Ge2N2O in Cmc2_1 / DFT (r2SCAN) / bulk modulus 85 GPa
Fe2B(101) surface in I4/mcm, t_film = 8.0 Å / DFT (r2SCAN) (remark: doubtful: it includes the strain energy of another functional's geometry) / surface energy 2.6 J/m²
CaCl2(111) surface in Fm-3m, t_film = 7.6 Å / HSE06@PBE / calculated band gap 6.5 eV [observed: bulk CaCl2 (Pnnm): band gap 10.5 eV (single crystal, XPS and quantum yield)]
MoSeTe in R3m, two-dimensional crystal, 2-layer-thick film / DFT (r2SCAN) (remark: doubtful) / electron affinity 4.9 eV
VSnS3Se in P2_1/m / PBE+D3(BJ) / density of states within about 0.4 eV of the Fermi level 0.568 states/eV per atom / spin polarisation near the Fermi level 46.90 % / largest spin moment on one atom 0.833 μB
C in R-3, (10-11) surface, 7.1 Å film, hydrogen-capped / r2SCAN+D3(BJ)-ATM / electron affinity 0.7 eV
FeCu in P4/mmm / DFT (PBEsol) / lattice constant a 2.461 Å / lattice constant c 3.725 Å / density 8.790 g/cm³ / mean distance to the nearest neighbour 2.461 Å / shortest distance between two atoms 2.461 Å
TiGeSi2C2Sn2 in P3m1 / revPBE / density of states within about 0.4 eV of the Fermi level 0.391 states/eV per atom / spin polarisation near the Fermi level 37.36 % / largest spin moment on one atom 2.102 μB
SnPt2SSe5 in Cm, two-dimensional crystal, 1 layer thick / PBE+D3(BJ) / cleavage energy 0.5 J/m²
CrMn2GaN in Pmm2, titanium substituting for chromium (Ti_Cr) (site 2 of 2), 25% Ti doping / DFT (PBE) / density of states within about 0.4 eV of the Fermi level 0.846 states/eV per atom / spin polarisation near the Fermi level -1.47 % / net spin moment of the cell 10.37 μB / largest spin moment on one atom 1.355 μB
TiSiC2 in R3m, neutral interstitial titanium (Ti_i), 28-atom simulation cell / DFT (PBE) / largest shift of a host atom 0.955 Å
spinel CdCr2Se4 in Fd-3m / DFT (LDA) / largest spin moment on one atom 2.787 μB
TaMoS2Se2 in P-6m2, chlorine substituting for sulfur (Cl_S), biaxially strained by -3% in the ordered crystal's own (0001) plane, 1 out of 8 / PBE+D3(BJ) / substitution energy 0.9 eV
As2Sb2SeTe5 in Pm, two-dimensional crystal, 2-layer-thick film / PBEsol+D3(BJ) / cleavage energy 0.8 J/m²
Sr2Ca2Sb2O in Imm2, neutral strontium monovacancy (V_Sr) (10-fold site), 35-atom simulation cell / DFT (r2SCAN) (remark: doubtful: the moment doesn't fit the electron count, so bands are partly filled on this k-mesh) / calculated widest gap near the Fermi level 1.297 eV / calculated gap between filled and empty levels 0.000 eV
CrFeSb2(10-10) surface in P-3m1, t_film = 3.4 Å / DFT (PBEsol) / net magnetic moment 1.5 μB per atom
Si4Sn3Ge in P-43m, neutral Sn interstitial, 32-atom cell, from the pure elements / DFT (r2SCAN) / formation energy 3.9 eV
PtNiSi2(100) surface in Pmn2_1, t_film = 5.2 Å / DFT (PBE) / density of states within about 0.2 eV of the Fermi level 0.479 states/eV per atom
In4P3Sb in Amm2, neutral phosphorus-on-antimony antisite (P_Sb), supercell size: 32 atoms, reference: pure elements / PBEsol+D3 (remark: doubtful: it includes the strain energy of another functional's geometry) / formation energy -0.5 eV
TiPtSi2 in Pmn2_1 / DFT (r2SCAN) / volume 14 Å³ per atom
CdTe(110) surface, t_film = 9.4 Å / MACE-MPA-0+D3(BJ) (machine-learned potential) / surface energy 0.3 J/m²
GaVC2(11-20) surface in P6_3mc, t_film = 8.3 Å / PW91 / electron affinity 4.1 eV
zircon-type HfSiO4 / DFT (PBEsol) / lattice constant a 6.561 Å / lattice constant c 5.961 Å / density 7.003 g/cm³ / mean distance to the nearest neighbour 1.710 Å / mean distance from Si to its 4 nearest neighbours 1.632 Å [observed: a = 6.58, c = 5.98 Å (hafnon, zircon type, X-ray diffraction), density 7 g/cm³ (tetragonal, 298 K)]
KNbO3 in Pm-3m / DFT (PBE) / highest zone-centre vibration of the computed cell 845.5 cm⁻¹